Simulation summary

Calculations on a neutral O vacancy (2-fold site) in a sheet of WMo2O8 (33-atom cell) with DFT (PBEsol) (remark: doubtful) yield a work function φ of 6.0 eV.
Calculations on the (100) surface of CaNiRuGe2 (space group I-4m2) (4.0 Å film) with DFT (PBEsol) yield a work function φ of 4.3 eV.
With hybrid DFT (HSE06), we obtain for a (001) slab of Hf2TaGe6 (space group C222, No. 21) (film thickness 20.7 Å) a work function φ of 3.9 eV.
Calculations on a (110) slab of CrMn2Co (space group P4/mmm, No. 123) (film thickness 4.0 Å) with DFT (PBEsol) (remark: doubtful) yield a work function φ of 4.8 eV.
With r2SCAN+rVV10, we obtain for a (001) slab of Mg8AuAl2 (space group Immm, No. 71) (film thickness 7.1 Å) a work function φ of 4.1 eV.
Calculations on a (11-20) slab of Sc4NiCu2Ga (space group R-3m, No. 166) (film thickness 11.4 Å) with r2SCAN-L yield a work function φ of 3.6 eV.
Calculations on a (110) slab of Ba2SrMg (space group P4/mmm, No. 123) (film thickness 18.3 Å) with DFT-LDA (remark: doubtful: the differences between the cells may be largely numerical noise or rounding) yield a work function φ of 2.7 eV.
Calculations on titanium replacing bismuth in a sheet of SrBiSe2F (1/4 substitution) with DFT-LDA (remark: doubtful) yield a work function φ of 4.7 eV.
With DFT (r2SCAN), we obtain for a thin film exposing the (001) face of SrZn (thickness ≈ 12 Å, Cd substituted for the outermost Zn) a work function φ of 2.9 eV.
With hybrid DFT (HSE06), we obtain for a (100) slab of V9Ir (space group C2/m, No. 12) (film thickness 12.0 Å) a work function φ of 3.8 eV.
With DFT (r2SCAN), we obtain for a (10-11) slab of Ca4S3 (space group R-3m, No. 166) (film thickness 10.2 Å) a work function φ of 3.8 eV.
With DFT (r2SCAN), we obtain for a (100) slab of NiAlNO (space group P4/nmm, No. 129) (film thickness 5.3 Å) a work function φ of 4.2 eV.
Calculations on a (110) slab of Ta3VW2 (space group P4/mmm, No. 123) (film thickness 6.8 Å) with DFT (PBEsol) yield a work function φ of 4.9 eV.
With DFT (PBEsol), we obtain for cadmium replacing gallium (next to 1 Ga, 1 S and 2 Te) in a sheet of Ga2TeS (1/16 substitution) (remark: doubtful) a work function φ of 5.4 eV.
Calculations on the (10-10) surface of Ni2Si (space group P-62m) (16.6 Å film) with HSE03 yield a work function φ of 4.9 eV. As measured, Ni2Si (Pnma) has a work function of 4.79 eV (polycrystal).
Calculations on a (100) film of Sc2ZrIn (about 13 Å thick ({110} on the underlying tetragonal axes), with Er for the outermost Sc) with DFT (PBEsol) yield a work function φ of 3.2 eV.
Calculations on the (110) surface of MgScIrNi (space group F-43m) (4.4 Å film) with DFT (PBEsol) yield a work function φ of 3.6 eV.
With HSE12s, we obtain for a (101) slab of Sc2Cu2Sn (space group P4/mbm, No. 127) (film thickness 4.7 Å) a work function φ of 3.2 eV.
With hybrid DFT (HSE06), we obtain for a (10-10) slab of CaAg2Ga (space group R-3m, No. 166) (film thickness 3.9 Å) a work function φ of 3.3 eV.
With DFT (r2SCAN), we obtain for a (10-11) slab of TiIr3 (space group P6_3/mmc, No. 194) (film thickness 9.6 Å) a work function φ of 4.7 eV.
Calculations on the (10-10) surface of LiYCu2P2 (space group P-3m1) (10.2 Å film) with DFT (r2SCAN) yield a work function φ of 4.5 eV.
Calculations on a (100) slab of La2ScTe2S2 (space group I4/mmm, No. 139) (film thickness 4.8 Å) with DFT (r2SCAN) yield a work function φ of 3.3 eV.
With DFT (PBEsol), we obtain for a (11-20) slab of ScAuIn (space group P-6m2, No. 187) (film thickness 9.3 Å) a work function φ of 4.4 eV.
With DFT (PBEsol), we obtain for a (110) slab of RuRhAl2 (space group Fm-3m, No. 225) (film thickness 6.3 Å) a work function φ of 4.8 eV.